DFT results

Crystal & Space group & Case & Functional & Remark & Result \\
\hline
Si-terminated ZrSi$_{2}$(021) surface with an adsorbed OH layer (lattice constants c < a < b) & - & 0.92 nm² cell & rev-vdW-DF2 & lies above a mixture of thinner and denser layers in rev-vdW-DF2 & work function Φ at 6.6 nm⁻² 3.79 eV; mean Bader charge per adsorbate at 6.6 per nm² -0.81 e \\
gaseous BCl3(py) & - & py: pyridine & PBE0-D3(BJ) & - & dipole moment μ 8.55 D; orbital energy of the HOMO -7.74 eV; calculated H-L gap 5.09 eV; E$_{ZPE}$ 263.3 kJ mol⁻¹; standard-state entropy at 298 K 405 J/(mol K); strongest infrared absorption peak, harmonic wavenumber 760 cm⁻¹ \\
Mn at the (10-12)[1-210] symmetric tilt grain boundary in hcp Ru & - & substituting for Ru, 2.92 solute atoms per nm² & r²SCAN & - & smallest distance between an manganese atom and any ruthenium atom 2.50 Å; Bader-analysis charge state of the manganese solute (negative = electrons gained) 0.64 e; solute-induced expansion normal to the boundary (relative to the clean boundary) -0.05 Å \\
amorphous InGaZnO4 of low density (4.75 g/cm³) & - & O atom (bonded to 1 In and 2 Ga; 2.87 Å from the defect) at an O vacancy holding one H (charge +1; as H on metal; the missing O was bonded to 2 In and 1 Ga; nearest metals Ga at 1.9 Å, In at 2.1 Å, In at 2.5 Å, Ga at 3.3 Å and In at 3.7 Å) & LAK on r2SCAN geometries & such values missed their lab check; a learned potential made the glass & C_Q(¹⁷O) 5.11 MHz \\
6-layer stack of InSe in AbbA BccB CaaC AbbA BccB CaaC stacking & - & sites lettered from the bottom, anions in capitals & r2SCAN+rVV10 & not checked against measurements & valence band edge vs. the vacuum level above the top surface (at 0.07 of the way along Γ→K) -5.644 eV; layer-projected weight of the valence band maximum (VBM) on layer 1 from the bottom 7 %; layer-projected weight of the valence band maximum (VBM) on layer 2 from the bottom 18 %; layer-projected weight of the valence band maximum (VBM) on layer 3 from the bottom 26 %; layer-projected weight of the valence band maximum (VBM) on layer 4 from the bottom 26 %; layer-projected weight of the valence band maximum (VBM) on layer 5 from the bottom 17 % \\
diamond-cubic Ge & Fd-3m & tellurium at a substitutional site, at the measured lattice, charge +2, atom: Ge with 3 Ge at 2.45 Å and 1 Te at 2.71 Å, 2.7 Å from the defect & r²SCAN & - & Ge Bader charge q (ground state) 0.09 e; defect-induced change in the Bader charge on germanium 0.09 e \\
bare Si(100), with buckled dimers (p(2×2)) & - & Cl atom (bonded to Si of the surface; one of 3 alike) of reacted PCl3 (split into P (on Si) and 3 × Cl (on Si)), coverage 0.85 per nm² & HSE06 ΔSCF on r2SCAN+rVV10 geometries & its lab check passed, but had no case like this; other products may be lower & Cl 2p3/2 binding energy (referenced to the vacuum level of the adsorbate-free surface, calibrated to one measured line) 203.97 eV \\
tetragonal Mo2B & I4/mcm & r2SCAN structure & GGA-PBEsol & the lattice has imaginary phonons at 295 K in one or more functionals & specific Sharvin conductance, (001) plane 1.10 ×10¹⁵ S/m²; specific Sharvin conductance, (100) plane 0.914 ×10¹⁵ S/m²; specific Sharvin conductance, (110) plane 0.969 ×10¹⁵ S/m²; specific Sharvin conductance, (101) plane 1.05 ×10¹⁵ S/m²; specific Sharvin conductance, (111) plane 1.05 ×10¹⁵ S/m² \\
antimony interstitial in amorphous Al$_{2}$O$_{3}$ & - & charge +4, Fermi level at mid-gap, mean over cells' lowest sites & r²SCAN & not checked against measurements; a learned potential made the glass; charge or spin leaves the guest in some cells; an electronic state is unsure & formation energy in the Sb-rich limit (bulk Sb reference) 6.39 eV; E$_{sol}$ vs. isolated Sb atom 3.85 eV \\
Al-O bond scission in Al(OH)$_{2}$(H$_{2}$O)-OSi(OH)$_{3}$ (Al silicate cluster model) by aqueous HF in the presence of H$_{3}$O⁺ & - & 3 further explicit waters, etchant at 1 mol/L, its parts already together, a path on which the metal first binds the new group & B3LYP-D4/C-PCM & this method missed its lab check; the metal has fewer neighbors than in many solids, so may react far more easily than its film; the metal may hold too few waters; ωB97M-V's barriers on metals are below measured ones; forms with a further bridge, which can be much lower, were left out & Gibbs free energy at 25 °C of the upper point relative to the lower point (points taken from the ωB97M-V barrier) 63.7 kJ mol⁻¹ \\
SiO$_{2}$ & P3$_{1}$21 & α-quartz structure, in tension along [0001], other stresses relaxed & RPBE & - & true stress in tension at 41.1% strain 65.8 GPa; true stress in tension at 42.5% strain 64.1 GPa; true stress in tension at 43.8% strain 60.1 GPa; true stress in tension at 45% strain 56.3 GPa; true stress in tension at 46.2% strain 52.5 GPa \\
V–Sr pair (neutral atoms, isolated) & - & lowest electronic state found, the interaction energy over the bare nuclei's repulsion & scalar-relativistic r2SCAN & not checked against measurements; r2SCAN's free V atom has a configuration that isn't the lowest in CCSD(T) & screening function of the repulsive pair potential at 2.6 Å -0.000126 \\